With TASK, we obtain for an O vacancy with Mg in place of Hf beside it near the interface of amorphous HfO2 on amorphous In2O3 (at a depth of 0.0 Å in amorphous HfO2 from interface 1) (remark: one site in one model; a metastable level in HSE06; involves a charge at which the stack's own anions bond to each other; the same calculation in HSE06 missed its lab check) a thermodynamic transition level ε(+2/+1) relative to the valence band maximum of amorphous In2O3 of 0.55 eV.